Q: What does rev-vdW-DF2 give for Ir(acac)(CO)2 adsorbed on Ir(111) precovered with 7.4 Si per nm² (1.61 nm² cell, acac: acetylacetonate) (remark: this method missed its lab check on clean surfaces)?
A: The adsorbate binding energy (negative = attractive) is -2.05 eV and the ΔE$_{ads}$ relative to the clean surface (positive = weaker adsorption) is 0.94 eV.

Q: What does r2SCAN+rVV10 give for hexafluorobutadiene adsorbed on α-cristobalite SiO2(101) with 4.9 Si-CH3 per nm² (0.61 intact molecules per nm²) (remark: not checked against measurements; at best metastable, as a reacted form is lower in r2SCAN+rVV10)?
A: The electronic adsorption energy ΔE$_{ads}$, exothermic negative is -0.33 eV.